Calculated properties

At the r²SCAN shifted to the HSE06 gap level, GaIr2Ta2Sb [I-42d] shows a refractive index at 589 nm (E ⊥ c) of 4.74 and a refractive index along the c axis at 589 nm of 4.82.
At the r²SCAN+rVV10 level, Au2Sr3As4 [C2/m] shows an optical reflectivity R at 450 nm of 42 %, an optical reflectivity R at 550 nm of 41 %, an optical reflectivity R at 633 nm of 44 % and an optical reflectivity R at 650 nm of 43 %.
At the r2SCAN meta-GGA level, CrRh6Ir2 [C2/m] shows a chromium electric field gradient (Vzz) of 0.74 ×10²¹ V/m², an EFG asymmetry parameter η at the Cr site of 0.72, a Cr NQCC (absolute value) of 2.69 MHz and a frequency of the uppermost Cr NQR line of 1.46 MHz.
According to r2SCAN meta-GGA, WTi [P2_1/m] has a d(log moment)/d(log volume) of 5.29 and a K of 199 GPa.